Simulation summary

Formula; System; Method; Remark; Result
activated complex for carbon diffusion into the aluminum-terminated (100) face of NiAl; 1.5 carbon atoms nm⁻², on the path linking the energetically preferred surface and subsurface (to 2.15 Å depth) positions; rev-vdW-DF2; the saddle leads to a state with a displaced host atom; "h_C above the clean-surface top atomic plane -0.77 Å; closest carbon–nickel contact distance 1.99 Å; closest carbon–aluminum contact distance 2.01 Å; Bader charge on C -1.55 e"
atomic C on the Al-terminated γ-TiAl(110) surface; indices of the four-atom cell, 1.5 C atoms/nm², most stable site; rev-vdW-DF2; -; "h_C above the clean-surface top atomic plane 0.04 Å; closest carbon–titanium contact distance 1.97 Å; closest carbon–aluminum contact distance 2.02 Å; Bader charge on C -2.10 e"